First-principles data

According to PBEsol+DMFT, TiTaSb (I4/mmm, No. 139) has a largest screened d-shell local moment in the paramagnetic phase of 0.228 Bohr magnetons, a maximum instantaneous local moment of a d shell of 1.690 Bohr magnetons and a ratio of the quasiparticle effective mass to the band mass of 1.224.
According to hybrid DFT (HSE06), Mg$_{2}$CdTeSe$_{2}$ (P2$_{1}$, No. 4) (remark: doubtful: it includes the strain energy of another functional's geometry) has an energy relative to the composition-weighted average of Mg$_{2}$CdTe$_{3}$ and Mg$_{2}$CdSe$_{3}$ in their Cmc21 forms of 12.21 meV per atom.
At the r2SCAN+D3(BJ) level, ZrSnS$_{4}$ (P3m1, No. 156) (2 + 2 superlattice) shows a calculated density of 4.074 g/cm^3, a ⟨d$_{NN}$⟩ of 2.566 Å, a unit cell dimension a of 3.665 Å, a unit-cell parameter c of 23.69 Å, an average distance d$_{avg}$ from Sn to the 6 nearest atoms of 2.571 Å and an average distance d$_{avg}$ from Zr to the 6 nearest atoms of 2.561 Å.
According to r2SCAN+D3(BJ), Cd$_{6}$TeS$_{5}$ (Cm, No. 8) has a calculated E$_{g}$^dir of 1.089 eV.
According to DFT (LDA), H$_{2}$HgNCl (Pmma, No. 51) (-0.5% uniaxial strain along [010]) has a calculated E$_{g}$^dir of 2.796 eV.
At the DFT (r2SCAN) level, caesium hexachlorogermanate (Fm$\bar{3}$m, No. 225) shows an average electronic part of the relative permittivity of 2.755, a n$_{∞}$ (orientational average) of 1.660 and a birefringence (n$_{e}$ − n$_{o}$) of 0.000. Experiment gives it a refractive index of 1.68 (I1_1, at 589 nm).
At the DFT (LDA) level, InYO$_{2}$ (R$\bar{3}$m, No. 166) shows a volume per atom of 16 Å³ per atom.
According to DFT-PBEsol, Mg$_{3}$CdAs$_{8}$ (C222, No. 21) (remark: doubtful) has a static k value of 17.
According to HSE03, Cu2CdSnSe3S (Cm) has a calculated E$_{g}$^dir of 0.630 eV.
According to DFT (r2SCAN), Li$_{2}$CdCl$_{2}$Br$_{2}$ (Cmmm, No. 65) (on the lattice of Li2MgCl2Br2) has a calculated band gap of 3.8 eV.
According to DFT (r2SCAN), PdTe$_{2}$Se$_{3}$ (Pm, No. 6) has a volume per atom of 26 Å³ per atom.
According to DFT-PBEsol, Ca$_{3}$SeC$_{3}$ (P$\bar{6}$m2, No. 187) (-0.75% uniaxial strain along [0001]) has a calculated E$_{g}$^dir of 1.926 eV.
According to DFT-PBEsol, Zn$_{4}$SSe$_{2}$Te (P$\bar{4}$m2, No. 115) has a volume per atom of 23 Å³ per atom.
At the r2SCAN+rVV10 level, InAl$_{2}$NP$_{2}$ (Imm2, No. 44) (remark: doubtful: it includes the strain energy of another functional's geometry) shows an E$_{form}$ of -0.7 eV/atom.
According to DFT-PBEsol, Ti3Zn2Ga (P4/mmm) has a softest optical mode frequency at q = 0 (negative if unstable) of 107.6 1/cm.
According to DFT-PBEsol, SnGeSiO$_{6}$ (P312, No. 149) (-3% biaxial strain in the (0001) plane) has a static k value of 12.